B2 FeRh in Pm-3m
functional: RPBE
density of states within about 0.2 eV of the Fermi energy: 0.934 states/eV per atom
mean Fermi velocity ⟨v<sub>F</sub>⟩: 3.075 10⁵ m/s
spin polarisation of the electronic states near the Fermi level: -80.22 %
largest local spin magnetic moment μ<sub>spin</sub>: 3.179 μB
experiment: ordered moment = 3.2 μB (CsCl type, for Fe, antiferromagnetic phase, neutron diffraction)

LaAl<sub>2</sub>Pb<sub>2</sub> in P-3m1, (10-11) surface plane, slab thickness = 3.6 Å
functional: DFT-LDA
calculated band gap: 0.00 eV

HfZrSe<sub>2</sub>Te<sub>2</sub> in P3m1, Bi on the Te site (next to 3 Zr), 12.5% Bi doping
functional: PBE+D3(BJ)
density of states within about 0.4 eV of the Fermi energy: 0.329 states/eV per atom

NbRuAl2 in I-4m2, (100) surface, 5.9 Å film
functional: rSCAN
work function: 4.57 eV

L10 NiAu
functional: PET-OMat-S (machine-learned potential)
cell volume per atom: 14.2 Å³/atom

MgBi, (11-20) film, about 9 Å thick, with Zn for the outermost Mg
functional: GGA-PBEsol
work function: 3.98 eV

InAl<sub>4</sub>P<sub>3</sub>As<sub>2</sub> in Cm
functional: GGA-PBE
unit cell dimension a: 13.32 Å
lattice parameter b: 4.012 Å
c: 9.832 Å
density: 3.380 g/cm³
average nearest-neighbor distance ⟨d<sub>NN</sub>⟩: 2.428 Å
angle between the a and c axes of the conventional cell: 119.5 deg

ordered PbS<sub>0.5</sub>Se<sub>0.5</sub> in P4/mmm, (110) surface plane, slab thickness = 9.0 Å
functional: HSE06@PBE
ionization potential: 4.55 eV

ordered Ta<sub>0.5</sub>Nb<sub>0.5</sub>C, film, in (10-10) orientation,, approx. thickness 8 Å, P instead of the outermost C
functional: GGA-PBEsol
density of states within about 0.2 eV of the Fermi energy: 0.678 states/eV per atom

ordered GaP<sub>0.5</sub>Sb<sub>0.5</sub> in R3m, neutral P-on-Ga antisite defect (next to 1 P and 3 Sb), 28-atom cell, chemical potentials of the pure elements
functional: GGA-PBE
E<sub>f</sub>: 1.65 eV

GaAlPSb in R3m, (11-20) surface plane, slab thickness = 4.1 Å
functional: PBE0@PBE
electron affinity: 3.07 eV

ordered Sn<sub>0.625</sub>Ge<sub>0.375</sub> in P-43m
functional: GFN1-xTB (tight binding)
mixing enthalpy (reference states: Ge and Sn, both in space group Fd-3m): -199.1 meV/atom